First-principles data

We ran r²SCAN+rVV10 on AcLi6Sb3 in Immm, No. 71 and found that its formation energy is -0.8 eV/atom.